Simulation summary

| crystal | method | remark | ΔH‡ (298 K, singlet path, vs. separated reactants) [kJ/mol] |
|---|---|---|---|
| gas-phase protolytic release of cyclopentadiene from CpRu(CO)2Et by PH$_{3}$, leaving Ru(C$_{2}$H$_{5}$)(PH$_{2}$)(CO)$_{2}$ | PBE0-D3(BJ)//ωB97X-D3(BJ) | the same calculation in ωB97M-V missed its lab check on activation energies; the saddle lies below the separated products | 113.2 |